Simulation summary

## trigonal Ta2Si2C5 (space group P-3m1)
DFT-r2SCAN results
mass density: 8.07 g/cm³
signed distance to the hull of all other phases (positive above): 349 meV atom⁻¹
atomization energy per atom: 7.13 eV per atom
total density of states (TDOS) at EF: 0.20 per eV per atom

## monoclinic Ag23S8Br8Cl(100) (space group Pm)
DFT-r2SCAN results
remark: perhaps lowered by a distortion
E_surf: 0.20 J m-2

## monoclinic ZnAl3GeN5 (space group P21)
DFT-r2SCAN results
E_f: -1.11 eV per atom

## rhombohedral Sc5Hf3O9N3 (space group R-3)
DFT-HSE06 results
theoretical Eg: 3.71 eV

## Cs6K3Al3H4F14 (space group Immm)
DFT-r2SCAN results
G: 20 GPa
Young's modulus: 51 GPa

## tetragonal Ag2AlBSe4 (space group I-4)
DFT-HSE06 results
theoretical Eg: 2.43 eV

## ErIr3B (space group Pm-3m), (111) surface
DFT-r2SCAN results
remark: on (111), next to Er and Ir
kinetic barrier to dissociation of surface-bound N2 with the r2SCAN meta-GGA: 1.45 eV
r²SCAN barrier height Eb for dissociative chemisorption of gaseous N2: 0.78 eV
adsorption energy ΔE_ads of N2 dissociated into neighboring fragments, calculated with r2SCAN: -0.29 eV
N2 dissociation TS energy (r2SCAN): 0.78 eV

## triclinic Sr2ScTaSi2O10(110) (space group P-1), against: GaN
HSE06, as a correction to r2SCAN results
HSE06 ionisation potential (IP): 7.64 eV
electron affinity χ calculated with HSE06: 2.08 eV

## triclinic LaY6MoSi8O28 (space group P1)
DFT-r2SCAN results
V/N: 12.9 Å³ per atom

## tetragonal ReAlGe(001) (space group P4/nmm)
DFT-r2SCAN results
E_surf: 1.55 J m-2

## monoclinic FeSiP6 (space group C2/m)
DFT-r2SCAN results
E_f: -0.22 eV per atom

## orthorhombic Al2ZrO5 (space group Cmcm)
r2SCAN, of the electrons alone, at long wavelengths results
optical anisotropy Δn: 0.079
index of refraction: 1.855

## orthorhombic Mg7Pt23Au4 (space group Cmmm)
DFT-r2SCAN results
G: 69 GPa
Young's modulus: 186 GPa

## RbNbO3 (space group P4mm)
HSEsol results
E_f: -2.60 eV per atom

## orthorhombic CoHPO3·H2O (space group Pca21)
r2SCAN+U+rVV10 results
total magnetic moment per atom: 0.00 μB/atom

## tetragonal CaRh2Si2 (space group I4/mmm)
DFT-r2SCAN results
theoretical Eg: 0.00 eV

## hexagonal Ti6ZnAl (space group P-6m2)
DFT-r2SCAN results
remark: the magnetic order is undecided
highest magnetic moment on any atom: 0.75 Bohr magnetons
magnetisation μ0M: 0.00 T
Fermi-level spin polarization magnitude: 0.00 %

## tetragonal Nb3W2Si3C (space group P4/mmm)
r2SCAN+rVV10 results
E_f: -0.12 eV per atom

## orthorhombic CuFeO(PO4) (space group Pnma)
r2SCAN+U results
bulk modulus B0: 149 GPa

## orthorhombic Sr3As4Te4 (space group Pmn21)
r2SCAN+rVV10 results
mass density: 5.03 g/cm³
atomization energy per atom: 3.62 eV per atom

## tetragonal Zn3BeO4 (space group I-42m), Vac_O defect
the study of a defect (r2SCAN, against HSE06's band edges) results
O vacancy formation energy under O-poor conditions with the Fermi level at mid-gap: 0.68 eV

## monoclinic Tl3In(PO4)4 (space group P2/m)
r2SCAN+rVV10 results
V/N: 12.7 Å³ per atom

## hexagonal V7Ge4 (space group P63/mmc)
DFT-r2SCAN results
total magnetic moment per atom: 0.00 μB/atom

## tetragonal SrPbS4(001) (space group P4/nbm), against: TiO2
HSE06, with the vacuum from r2SCAN+rVV10 results
HSE06 ionisation potential (IP): 3.88 eV
electron affinity χ calculated with HSE06: 2.01 eV